CsErSiS<sub>4</sub> (space group P2<sub>1</sub>2<sub>1</sub>2<sub>1</sub>)
functional: r2SCAN and r2SCAN+rVV10
n<sub>a</sub>: 2.159
index of refraction for b-polarized light: 2.119
n<sub>c</sub>: 1.953

MgGeP<sub>2</sub> (space group I-42d), absolute temperature 600 K
functional: r2SCAN meta-GGA
lattice thermal conductivity along the a axis: 10 W/m·K
lattice contribution to the b-axis thermal conductivity: 10 W/m·K
lattice thermal conductivity along the c axis: 12 W/m·K

YWN<sub>3</sub> (space group R3c), absolute temperature 600 K
functional: r2SCAN meta-GGA
phonon thermal conductivity in the a direction inside one 100 nm grain: 3.5 W/m·K
b-axis κ<sub>ph</sub> within one 100 nm crystallite: 3.5 W/m·K
κ<sub>L</sub> along c in a single 100 nm grain: 2.7 W/m·K

SeF (space group P1)
functional: r2SCAN meta-GGA
n for E ∥ (θ = 55° from z, φ = 92° from x): 1.850
n for E ∥ (θ = 36° from z, φ = −81° from x): 1.868
n for E ∥ (θ = 86° from z, φ = −175° from x): 2.595